According to PET-OMat-S (machine-learned potential), Cs2RbRuF6 (cesium rubidium ruthenium fluoride) (space group I4/m) has a C44 of 0.54 GPa and a Poisson's ratio (Voigt–Reuss–Hill average) of 0.420. At the PET-MAD-S 1.6 (machine-learned potential) level, Sr2PdGa3 intermetallic (space group Fmmm) shows an incompressibility of 49 GPa.